Simulation summary

[GFN1-xTB (tight binding)] ordered Al0.25Ga0.75P0.5As0.5 [Pm]: volume = 22.7 Å³/atom
[r2SCAN meta-GGA] Ta3NbO10 [Pm]: energy of formation = -2.96 eV/atom
[r2SCAN meta-GGA] TaNbC [P3m1], (11-20) surface, 6.2 Å film: surface energy = 3.52 J/m2
[PBE+D4] Cu3Al [Pmmn], (0 0 1) slab, 9.0 Å thick: work function = 4.50 eV
[DFT (PBEsol)] PdNiIn3 [P3m1], (11-20) slab, 6.7 Å thick: surface energy = 1.05 J/m2
[DFT (PBE)] Mo3CrN4 [P-6m2] (remark: doubtful): energy of formation = -0.39 eV/atom
[DFT (PBEsol)] BeFeCo2 [Fm-3m]: energy of formation = -0.16 eV/atom
[PBE+D3(BJ)] Bi2Te2Se [R-3m], two-dimensional structure, number of layers: 3: cleavage energy = 0.45 J/m2